Simulation summary

Formula	Symmetry	Functional	Minimum optical phonon frequency at q = 0 [1/cm]	Highest zone-centre phonon wavenumber with the longitudinal-optical (LO) correction [1/cm]
Sc2Te3	Immm	r2SCAN+rVV10	56	256
Rb2HgF4	I4/mmm	r2SCAN+rVV10	-17	443